Computed values

We ran HSE06 at r2SCAN's lattice on Al_{Y}–V_{Y} in cubic yttrium(III) oxide (C1-symmetric defect with net charge -3) and found that its average distance between the defect Al atom and 2 neighboring O atoms is 1.793 angstrom.